DFT results

crystal & symmetry & case & theory & remark & result & observed \\
\hline
Cu2 Ga1 O4 Sc1 & P-3m1, no. 164 & substitutional Sn impurity at the Sc site, substituted fraction x = 1/4 & DFT-PBE & - & a 3.165 Å; lattice parameter c 11.59 Å; average distance from the dopant site to its 6 nearest neighbors 2.154 Å; lattice volume change on a per-atom basis 2.229 % & - \\
La2 Lu1 O6 Sc1 & P3m1, no. 156 & - & DFT-PBEsol & doubtful: the cell is unstable against strain in DFT & elastic stiffness c11 208.6 GPa; elastic stiffness c12 156.8 GPa; elastic stiffness c13 86.22 GPa; elastic stiffness c33 148.7 GPa; elastic stiffness c44 66.84 GPa & - \\
Al2 Ga1 In1 Sb4 & Pm, no. 6 & neutral Sb on the Ga site, calculated in a cell of 32 atoms & DFT-PBEsol & - & average outward displacement of the defect's nearest neighbors 0.266 Å; largest displacement magnitude among host-lattice atoms 0.455 Å & - \\
Ge1 Se2 Sn1(110) surface & Cmc2$_{1}$, no. 36 & 12.5 Å thick & DFT-PBE & - & conduction band minimum below the vacuum level 3.69 eV & - \\
rhombohedral Bi2Se3 & R-3m & sheet, 3 layers & PBE+D4 & - & cleaving energy 0.39 J m-2 & - \\
Ag1 Cu2 Ni1 & P4mm, no. 99 & - & DFT (r2SCAN) & - & average DOS within approximately ±0.2 eV of the Fermi level 0.474 states/eV per atom; mean carrier speed at the Fermi energy 5.542 10⁵ m/s & - \\
O8 Sn3 V2 & C2, no. 5 & - & LDA+U & - & directionally averaged hole effective mass (harmonic mean) 1.199 m0 & - \\
HfSSe & - & sheet & PW91 & doubtful & conduction band minimum below the vacuum level 5.68 eV & - \\
SnSi3 & R3m & (11-20) surface, 8.1 Å film, hydrogen-capped & GLLB-SC & - & calculated lowest direct band-gap energy E$_{dir}$ 1.862 eV & - \\
TiSiC2 & P3m1 & (11-20) surface, 6.5 Å film & DFT (r2SCAN) & - & ionisation energy 4.38 eV & - \\
4H-SnS2 & P63mc & sheet, 1 layer & TPSS & - & conduction band minimum below the vacuum level 5.16 eV & SnS2 (P-3m1): electron affinity 4.16 eV (single crystal, 300 K, slight surface contamination, possible band bending, XPS and IPES) \\
Ge1 La1 Sn1 & I-4m2, no. 119 & - & DFT-PBE & - & formation energy from the elements -0.60 eV per atom & - \\
Cd4 Se1 Te3(11-20) surface & R3m, no. 160 & 11.5 Å thick & DFT-PBE & - & ionisation energy 5.35 eV & - \\
Al3 In1 O6 & R3, no. 146 & substitutional N impurity at the O site (3-fold site), with 16.7% nitrogen & DFT (LDA) & - & total magnetic moment per cell 1 Bohr magnetons; maximum spin magnetic moment on a single atom 0.554 Bohr magnetons & - \\
Mo1 Si4 W1(100) surface & C2/m, no. 12 & 11.7 Å thick & DFT-PBE & - & WF 4.40 eV & - \\
S1 Se2 Te1 Zn4 & Cm, no. 8 & - & PBE+U & - & average electron effective mass 0.14 m0 & - \\
Ag1 Al12 Au3 & Im-3m, no. 229 & - & EAM (force field) & - & transverse elastic wave velocity in the polycrystal 1.964 km/s; Debye temperature Θ$_{D}$ from the average sound velocity 257.6 K & - \\
Al1 N6 Sc5 & C2/m, no. 12 & substitutional Ti impurity at the Sc site (site 1 of 3), substituted fraction x = 1/10 & DFT (r2SCAN) & - & a 16.18 Å; b-axis lattice constant 3.116 Å; lattice parameter c 5.417 Å; average distance from the dopant site to its 6 nearest neighbors 2.148 Å; lattice volume change on a per-atom basis -1.995 % & - \\
Ag3 Ti1 & Pm-3m, no. 221 & - & PET-OMat-S (machine-learned potential) & - & atomic volume 18.1 Å3/atom & - \\
Ga6 In6 S6 Se1 Te5 & P31m, no. 157 & - & PBE+D3(BJ) & - & atomic volume 27.6 Å3/atom & - \\
Pb2 S3 Se1 Sn2 & P4/mmm, no. 123 & - & DFT-PBE & - & maximum phonon frequency at Γ (simulation cell) 122.3 cm⁻¹ & - \\
Zn3STe2 & I-4m2 & (100) surface, 6.3 Å film & SevenNet-l3i5 (machine-learned potential) & - & surface energy per unit area 0.26 J m-2 & - \\
Al2 Co1 Ni1(110) surface & Pmm2, no. 25 & 8.7 Å thick & PET-OMat-S (machine-learned potential) & - & surface energy per unit area 1.30 J m-2 & - \\
Zn2Cd2Se2STe & Pmm2 & - & GLLB-SC & doubtful & directionally averaged hole effective mass (harmonic mean) 0.490 m0 & - \\
CoNi3Si8 & Cmmm & neutral Si vacancy (next to 2 Co, 2 Ni and 6 Si), 24-atom cell & DFT (r2SCAN) & - & average DOS within approximately ±0.4 eV of the Fermi level 0.241 states/eV per atom & - \\
Al3 Co1 Ni2(10-10) surface & P-3m1, no. 164 & 17.5 Å thick & DFT-PBE & - & calculated electronic band gap 0.00 eV & - \\
Al4P2AsSb & P-42m & neutral As vacancy, 32-atom cell, from the pure elements & DFT-PBE & - & formation energy E$_{f}$ 3.06 eV & - \\
Fe1 Ni3 Pt2 & P4/mmm, no. 123 & - & DFT-PBEsol & doubtful & polycrystalline shear modulus in the Voigt-Reuss-Hill approximation 95.27 GPa; isotropic Young's modulus in the Voigt–Reuss–Hill (VRH) scheme 252.1 GPa; elastic stiffness c11 402.7 GPa; elastic stiffness c12 135.7 GPa; elastic stiffness c13 194.8 GPa; elastic stiffness c33 288.0 GPa & - \\
S1 Se1 Sn1 & P3m1, no. 156 & atomically thin sheet, 1 ML & HSEsol & doubtful & ionisation energy 6.87 eV & - \\
Ni2 S2 Tl1(101) surface & I4/mmm, no. 139 & 7.1 Å thick & DFT (r2SCAN) & - & WF 4.90 eV & - \\
Ge7Si3 & R3m & neutral Si vacancy (site 1 of 3), 30-atom cell, Ge-rich & DFT-PBEsol & doubtful & formation energy E$_{f}$ 2.66 eV & - \\
As2 Ga2 In1 Sb1 & P3m1, no. 156 & neutral Sb on the In site, 24-atom cell, chemical potentials of the pure elements & PET-OMAD-S (machine-learned potential) & - & formation energy E$_{f}$ 1.44 eV & - \\